With DD-PBE0 on HSE06 geometries, we obtain for interstitial C in 3C-SiC in F-43m (3C polytype, charge +1, spin 1/2, about D2 symmetry, nucleus: Si with 4 C at 1.87 to 1.90 Å, 3.08 Å from the atom with the most spin, mean of 4 alike) (remark: the isotropic part lacks core polarization) a ²⁹Si a_iso of -3.93 MHz and a b(²⁹Si) (A∥ = a + 2b) of -0.39 MHz.
With r2SCAN on HSE06 geometries, we obtain for the v_{Si}–v_{Ge} pair in zinc-blende Si₀.₅Ge₀.₅ in F4̄3m (an ordered alloy, charge -1, spin 1/2, about C1 symmetry, nucleus: Si with 3 Ge at 2.40 to 2.51 Å, 5.75 Å from the atom with the most spin) (remark: the ground state is unsure; sensitive to the k-mesh; rough, as it's sensitive to the k-mesh; the isotropic part lacks core polarization) a ²⁹Si a_iso of 55.3 MHz and a b(²⁹Si) (A∥ = a + 2b) of 4.26 MHz.
Calculations on interstitial Ru in diamond cubic Si in Fd-3m (charge +1, spin 1/2, about D2d symmetry, nucleus: Si with 4 Si at 2.35 to 2.36 Å, 4.53 Å from the atom with the most spin, mean of 4 alike) with DD-PBE0 on HSE06 geometries (remark: the isotropic part lacks core polarization) yield a ²⁹Si a_iso of -18.2 MHz and a b(²⁹Si) (A∥ = a + 2b) of -2.26 MHz.
Calculations on the P_{Si}–Ge_{Si} pair in quartz (SiO₂) in P3₂21 (charge 0, spin 1/2, about C1 symmetry, nucleus: Si with 4 O at 1.60 to 1.62 Å, 3.19 Å from the atom with the most spin) with PBEsol on HSE06 geometries (remark: this charge is never the stable one; the isotropic part lacks core polarization) yield a ²⁹Si a_iso of -37.4 MHz and a b(²⁹Si) (A∥ = a + 2b) of -1.83 MHz.
Calculations on Si on N's site next to a vacancy of N in beta-Si3N4 in P63/m (charge -3, spin 1/2, on the N site with 3 Si at a mean 1.74 Å and the N site with 3 Si at a mean 1.74 Å, about C1 symmetry, nucleus: Si with 3 N at 1.74 to 1.79 Å and 1 Si at 2.20 Å, 4.74 Å from the atom with the most spin) with DD-PBE0 on HSE06 geometries (remark: the isotropic part lacks core polarization) yield a ²⁹Si a_iso of -111 MHz and a b(²⁹Si) (A∥ = a + 2b) of -4.48 MHz.
Calculations on the v_{O}–Al_{Si} pair in sinoite (Si₂N₂O) (charge 0, spin 1/2, about C1 symmetry, nucleus: Si with 1 O at 1.62 Å and 3 N at 1.72 to 1.74 Å, 3.02 Å from the atom with the most spin) with DD-PBE0 on HSE06 geometries (remark: this charge is never the stable one; the isotropic part lacks core polarization) yield a ²⁹Si a_iso of -11.8 MHz and a b(²⁹Si) (A∥ = a + 2b) of -1.33 MHz.